Calculated properties

According to LAK, MgP4 (P41212) has a magnetization M of 0.0 μB per atom.
According to r2SCAN+rVV10, MgCaTe$_2$ (I-42d, No. 122) has a magnetization M of 0.0 μB per atom.
According to r2SCAN meta-GGA, Nb$_6$TlS$_8$ (P-6, No. 174) has a magnetization M of 0.0 μB per atom.
At the DFT (PBE) level, FeCu$_4$S$_{10}$ (C2/m, No. 12) shows a magnetization M of 0.0 μB per atom.
At the r2SCAN+rVV10 level, PBr2Cl (P-1) shows a magnetization M of 0.0 μB per atom.
According to r2SCAN meta-GGA, GaY$_2$Ge$_2$ (P4/mbm, No. 127) has a magnetization M of 0.0 μB per atom.
At the r2SCAN+rVV10 level, Mg$_2$SeS (R-3m, No. 166) shows a magnetization M of 0.0 μB per atom.
According to DFT (PBE), BiCs (P3$_1$21, No. 152) has a magnetization M of 0.0 μB per atom.
At the r2SCAN meta-GGA level, Sn$_3$Ti$_5$Si (P6$_3$/mcm, No. 193) shows a magnetization M of 0.0 μB per atom.
At the r2SCAN meta-GGA level, Cs4Mg2MoP4 (P-42m) shows a magnetization M of 0.0 μB per atom.
At the HSE06 hybrid DFT level, MnTe (P4/nmm, No. 129) shows a magnetization M of 0.0 μB per atom.
According to r2SCAN meta-GGA, BaCl$_2$F$_8$ (I422, No. 97) has a magnetization M of 0.0 μB per atom.